First-principles data

Q: What does r²SCAN give for tetragonal Hf₂ZrGeO₈ (space group I4̄2m)?
A: The calculated band gap is 4.8 eV.

Q: What does G0W0 with spin-orbit coupling give for tetragonal MgZnSe₂ (space group I4̄2d)?
A: The calculated band gap is 3.5 eV.

Task: estimate the GW (G0W0 from r2SCAN) result for chalcopyrite CdSiAs₂ (space group I4̄2d) (start: r²SCAN).
Answer: calculated band gap 1.5 eV
Experimentally, it has a band gap of 1.55 eV (chalcopyrite).

Q: What does r²SCAN give for orthorhombic TiCu₃Ag (space group Pnma) (spin-paired calculation)?
A: The calculated band gap is 0.0 eV.